First-principles data

## Ge2Sb2S5, sheet, two layers, turned 180°, S over S
LDA results
CBM depth below vacuum: 5.15 eV

## Bi<sub>2</sub>S<sub>3</sub>, 2D sheet
PBE+D3(BJ) results
CBM depth below vacuum: 5.26 eV

## BeSiCS, 2D sheet
HSE06@PBE results
remark: doubtful
CBM depth below vacuum: 4.10 eV

## SnSSe, 2D sheet, bilayer, 180° twist, Se on top of Sn
PBEsol+D3(BJ)+SOC results
remark: doubtful
CBM depth below vacuum: 5.69 eV

## WSeTe, 2D sheet, two stacked monolayers, same orientation, tellurium over hollow sites
r2SCAN results
remark: doubtful
CBM depth below vacuum: 4.48 eV

## MoSSe, 2D sheet
HSE06 results
remark: doubtful
CBM depth below vacuum: 4.23 eV

## GeSb<sub>2</sub>Te<sub>4</sub>, 2D sheet, bilayer, 180° twist, Te on top of Te
rev-vdW-DF2 results
remark: doubtful
CBM depth below vacuum: 4.39 eV

## Sb2SeTe2, sheet
PBE+D3(BJ) results
remark: doubtful
CBM depth below vacuum: 4.03 eV

## SnS<sub>2</sub>, 2D sheet, bilayer, 180° twist, S on top of S
PBE+D3(BJ) results
CBM depth below vacuum: 5.27 eV

## GeSc<sub>2</sub>Se<sub>2</sub>Te<sub>2</sub>, 2D sheet
HSE06 results
remark: doubtful
CBM depth below vacuum: 4.90 eV

## HfSSe, 2D sheet
LDA results
remark: doubtful
CBM depth below vacuum: 5.30 eV

## BiSbSeTe<sub>2</sub>, 2D sheet, bilayer, 180° twist, Te on top of Sb
LDA results
remark: doubtful
CBM depth below vacuum: 4.72 eV

## Sb<sub>2</sub>Se<sub>2</sub>Te, 2D sheet, bilayer, 180° twist, Se on top of Se
r2SCAN+D4 results
remark: doubtful
CBM depth below vacuum: 4.07 eV

## SnZnSe2, sheet
PBE+D3 results
remark: doubtful
CBM depth below vacuum: 4.86 eV

## GeBi2SeTe3, sheet
rev-vdW-DF2 results
remark: doubtful
CBM depth below vacuum: 4.63 eV

## WS<sub>2</sub>, 2D sheet, bilayer, 180° twist, S on top of S
HSE06 results
CBM depth below vacuum: 3.65 eV

## Bi<sub>2</sub>Se<sub>2</sub>Te, 2D sheet, bilayer, 0° twist, Se atop Se
PBE+rVV10L results
CBM depth below vacuum: 4.78 eV

## MoTe<sub>2</sub>, 2D sheet, two monolayers in the same orientation, tellurium above molybdenum
PBEsol results
remark: doubtful
CBM depth below vacuum: 3.86 eV

## SnBiSbS<sub>4</sub>, 2D sheet, bilayer, 180° twist, S on top of S
rev-vdW-DF2 results
remark: doubtful
CBM depth below vacuum: 5.34 eV

## Ga<sub>2</sub>SeS, 2D sheet, bilayer, 180° twist, S on top of Se
LDA results
remark: doubtful
CBM depth below vacuum: 3.87 eV

## Sb<sub>2</sub>Se<sub>3</sub>, 2D sheet, two monolayers in the same orientation, selenium above antimony
PBE0@PBE results
CBM depth below vacuum: 4.48 eV

## InSe, 2D sheet, bilayer, 180° twist, Se above a hollow site
PBE+D3 results
CBM depth below vacuum: 4.68 eV

## WTe<sub>2</sub>, 2D sheet, bilayer, 0° twist, Te atop Te
rev-vdW-DF2 results
CBM depth below vacuum: 3.82 eV

## BiSbSe2Te, sheet, two layers, parallel, Se over Se
r2SCAN+D3(BJ) results
CBM depth below vacuum: 4.65 eV

## MgI<sub>2</sub>, 2D sheet
HSE06 results
CBM depth below vacuum: 2.43 eV

## WSe2, sheet, two layers, parallel, Se over Se
r2SCAN+rVV10 results
CBM depth below vacuum: 3.69 eV

## ScSbSe<sub>2</sub>Te, 2D sheet, two monolayers in the same orientation, tellurium above selenium
revTPSS results
remark: doubtful
CBM depth below vacuum: 3.94 eV

## AsSbSe<sub>2</sub>Te, 2D sheet, two monolayers in the same orientation, selenium above arsenic
PBE+D3 results
remark: doubtful
CBM depth below vacuum: 4.61 eV

## CdF2, sheet, two layers, turned 180°, F over Cd
PBE+D3(BJ) results
remark: doubtful
CBM depth below vacuum: 5.22 eV

## PtS<sub>2</sub>, 2D sheet, bilayer, 180° twist, S on top of S
HSE06@PBE results
CBM depth below vacuum: 4.47 eV

## BiSbSe<sub>3</sub>, 2D sheet, bilayer, 180° twist, Se on top of Se
HSE06 results
remark: doubtful
CBM depth below vacuum: 4.94 eV

## ScGe<sub>2</sub>SbS<sub>5</sub>, 2D sheet
rVV10 results
remark: doubtful
CBM depth below vacuum: 5.71 eV